First-principles data

The (100) surface of FePdNi (I4mm) (5.2 Å film) was studied in PBEsol, where its mean distance to the nearest neighbour equals 2.415 Å, its distance between the film's outermost nuclei equals 3.742 Å and its shortest distance between two atoms equals 2.327 Å.

Within SG4, a neutral W vacancy in V11W2 (R-3m) (52-atom cell) is found to have a density of states within about 0.4 eV of the Fermi level of 1.127 states/eV per atom.

Within PBEsol, orthorhombic TiV2Ir (Ama2) is found to have a bulk modulus of 232 GPa.

Within HISS, the (010) surface of Li2BrI (Cm) (8.6 Å film) is found to have an ionization potential of 7.7 eV.

A neutral oxygen vacancy in α-manganic oxide (Ia-3) (40-atom cell) was studied in PBEsol+SOC, where its net spin moment of the cell equals 63.97 μB, its largest spin moment on one atom equals 3.862 μB and its largest orbital moment on one atom, in size equals 0.020 μB.

orthorhombic Mg5BeNiO8 (Immm) was studied in PBEsol, where its bulk modulus equals 151 GPa.

Within HSE06, an aluminum dopant on a platinum site (next to 9 Cu and 3 Pt) in orthorhombic PtCu (Pmc21) (1 in 12) is found to have a density of states within about 0.4 eV of the Fermi level of 0.362 states/eV per atom.

A neutral Mn-on-Mg antisite in Mg2MnIr5B2 (P4/mbm) (40-atom cell, from the pure elements) was studied in r2SCAN (remark: not the ground state; doubtful: it includes the strain energy of another functional's geometry), where its defect formation energy equals 0.5 eV.

A neutral Ga vacancy (site 4 of 6) in Ga6PSb5 (P3m1) (36-atom cell, from the pure elements) was studied in AM05 (remark: doubtful: it includes the strain energy of another functional's geometry), where its defect formation energy equals 1.8 eV.

Within r2SCAN, a neutral tungsten-on-titanium antisite defect (site 1 of 2) in monoclinic WTi3O8 (P2/m) (24-atom cell) (remark: doubtful: the cells may differ in a second way, such as a distortion that only some of them made, so their differences needn't come from the stated change) is found to have a largest shift of a host atom of 0.180 Å.

the tetragonal Ti5Ru4Al(110) surface (P4/mmm) (8.7 Å film) was studied in r2SCAN, where its surface energy equals 2.4 J/m².

Within HSEsol, orthorhombic Nb2MoVS8 (Pmm2) is found to have a largest spin moment on one atom of 1.395 μB.

Within r2SCAN, a neutral copper vacancy in triclinic CuGaCl2I2 (P1) (36-atom cell) is found to have a largest spin moment on one atom of 0.155 μB.

Within r2SCAN+SOC, an antimony dopant on a germanium site in orthorhombic Pd7InGe2 (Fmmm) (1 in 6) (remark: doubtful: it includes the strain energy of another functional's geometry) is found to have a substitution energy of 0.5 eV.

Within r2SCAN, orthorhombic Ba3SrRh2H10 (Pmm2) is found to have a calculated band gap of 0.6 eV.

Within SCAN, a neutral tantalum-on-iridium antisite defect in tetragonal MgTaIr2 (P4/mmm) (32-atom cell) is found to have a density of states within about 0.4 eV of the Fermi level of 0.532 states/eV per atom.

Within SG4, the tetragonal LaAgGa2Al(100) surface (I-4m2) (6.4 Å film) is found to have a calculated band gap of 0.0 eV.

A zirconium dopant on a scandium site in cubic ScPdNi4 (F-43m) (1 in 4) was studied in LDA (remark: doubtful: it includes the strain energy of another functional's geometry), where its substitution energy equals -0.4 eV.

the monoclinic RbAgS3(001) surface (C2/c) (3.5 Å film) was studied in HSE06, where its surface energy equals 0.1 J/m².

Within HSE06, a neutral tin vacancy in monoclinic NiSnTe4 (P2/m) (24-atom cell, from the pure elements) (remark: doubtful: it includes the strain energy of another functional's geometry) is found to have a defect formation energy of 0.8 eV.

Within HSE06, tetragonal lead diselenide (I4/mcm) is found to have a calculated band gap of 0.2 eV.

orthorhombic Mg3RuPd2In2Ge (Amm2) was studied in rSCAN (remark: doubtful: it includes the strain energy of another functional's geometry), where its energy of mixing from Mg3RuPd2Ge3 and Mg3RuPd2In3 in the P-62m structure equals -12.34 meV/atom.

A thallium dopant on a gallium site in hexagonal BaSr2Ga2Al3 (P63/mmc) (1 in 8) was studied in r2SCAN, where its lattice constant a equals 5.814 Å, its lattice constant c equals 14.48 Å, its mean distance from the doped site to its 3 nearest neighbours equals 2.885 Å and its change in volume per atom equals 1.189 %.

A lithium dopant on a cadmium site (site 1 of 7) in trigonal Cd7HgSe7Te (P3m1) (1 in 21) was studied in PBEsol (remark: doubtful), where its substitution energy equals -0.2 eV.

Within r2SCAN, a cobalt dopant on an iridium site (5-fold site) in orthorhombic LaIr2SnGe (Cmme) (1 in 12) is found to have a density of states within about 0.4 eV of the Fermi level of 0.564 states/eV per atom.

Mn substituting for Ru in Mg2RuH4 (Cmcm) (1 in 8) was studied in PBEsol, where its net spin moment of the cell equals 1 μB and its largest spin moment on one atom equals 0.767 μB.

tetragonal Cr2TaNbF12 (I4/mmm) was studied in vdW-DF2 (remark: doubtful: it includes the strain energy of another functional's geometry), where its energy of mixing from CrTaF6 and CrNbF6 in the P4/mmm structure equals -12.18 meV/atom.

Within PBEsol, rhombohedral Mo3Si5C8 (R3m) is found to have an energy of formation of 0.1 eV per atom.

Within r2SCAN, a chlorine dopant on a sulfur site (site 3 of 3) in rhombohedral TiSn3S7Se (R3m) (1 in 14) is found to have a substitution energy of -0.7 eV.

Within TPSS, monoclinic Al2Ge2O7 (C2/c) is found to have a calculated band gap of 3.8 eV.

La2LuScO6 (P-6m2) was studied in r2SCAN, where its volume equals 16 Å³ per atom.

Within HISS, the (10-10) surface of MnFeAs (P-62m) (10.7 Å film) (remark: doubtful: it includes the strain energy of another functional's geometry) is found to have a surface energy of 0.5 J/m².